Compound & Space group & System & Functional & Electron band mass [m_e] \\
\hline
BaSrTi2O6 & Pm & +0.8% biaxial strain in the (100) plane & PBEsol & 0.60 \\